Calculated properties

Si(100)-(2×1), with one H on each dimer atom versus methylated amorphous SiO2 (a model of SiOCH), with 2.8 Si-CH3 and 1.4 OH per nm², initial uptake of Si2Cl6 after the inhibitor (dimethylamino)trimethylsilane (100 Pa; a full layer wherever it stays), precursor at 10 Pa
functional: transition-state theory on ωB97M-V//r2SCAN+rVV10 (no better than guessing on published processes)
remark: r2SCAN+rVV10 missed its lab check on sticking probabilities; first steps on ideal surfaces, not a film's selectivity; one patch of a glass that a learned potential made; the limits are for a further step that takes 1 s or no time; the slab may have a lower form; this approach missed its lab check on selectivity; uptake on SiOCH may be too low
lower limit of log10 of the uptake rate on H-terminated Si over that on SiOCH (250 °C): -5.1
lower limit of log10 of the uptake rate on H-terminated Si over that on SiOCH (400 °C): -3.7
lower limit of log10 of the uptake rate on H-terminated Si over that on SiOCH (550 °C): -2.9
upper limit of log10 of the uptake rate on H-terminated Si over that on SiOCH (250 °C): -1.8
upper limit of log10 of the uptake rate on H-terminated Si over that on SiOCH (400 °C): -1.1
upper limit of log10 of the uptake rate on H-terminated Si over that on SiOCH (550 °C): -0.7